First-principles data

crystal & symmetry & method & remark & formation energy from the elements [eV/atom] \\
\hline
Sc₂Cu₂In & P4/mbm, tetragonal & LDA & - & -0.4 \\
ZrFeGa₅ & P4/mmm, tetragonal & revTPSS & doubtful: it includes the strain energy of another functional's geometry & -0.4 \\
TaVS₅ & P1̄, triclinic & r²SCAN & doubtful: it includes the strain energy of another functional's geometry & -0.8 \\
AgCu₂AlTe₄ & I4̄2m, tetragonal & r²SCAN & - & -0.2 \\
Mg₂ScAg & I4/mmm, tetragonal & GGA-PBEsol & - & -0.2 \\
W₃Ru₂ & R3̄m, rhombohedral & LDA & doubtful: it includes the strain energy of another functional's geometry & 0.3 \\
Cu₇Tl & Fm3̄m, cubic & GGA-PBEsol & - & 0.2 \\
RaZn₂P₂ & P3̄m1, trigonal & GGA-PBEsol & - & -0.6 \\
lithium hexafluorostannate (Li₂SnF₆) & P312, trigonal & HSE & doubtful: it includes the strain energy of another functional's geometry & -2.8 \\
NiCu₆Ge & P6̄m2, hexagonal & RPA@r²SCAN & - & 0.0 \\
NbCr₅ & Cmmm, orthorhombic & HSE & doubtful: it includes the strain energy of another functional's geometry & 0.9 \\
CrIrGa & P3m1, trigonal & MACE-MPA-0 (machine-learned potential) & - & -0.2 \\
Hf₄CO & Imma, orthorhombic & HSE & - & -1.2 \\
Mg2GeO4 & P-3m1 & GGA-PBEsol & - & -2.4 \\
CdAlSbS & R3m, rhombohedral & RPA@r²SCAN & - & -0.6 \\
InCuSnS₃ & Ama2, orthorhombic & PET-OMat-S (machine-learned potential) & - & -0.4 \\